DFT results

Q: What does HSE06 ΔSCF on r2SCAN+rVV10 geometries give for a surface O atom (bonded to 2 Hf, and to Si of the adsorbate; 0.1 Å above the adsorbate-free surface's top heavy atom) beside reacted SiMe3F (split into C3H9Si (on O) and F (on Hf)) on clean (-111)-oriented monoclinic HfO2 surface (adsorbate coverage of 0.76 per nm²) (remark: its lab check passed, but had no case like this; other products may be lower)?
A: The binding energy Eb of the oxygen 1s level with respect to the vacuum level of the surface without adsorbates (calibrated to one measured line) is 536.29 eV and the O 1s CLS relative to the substrate component is 0.81 eV.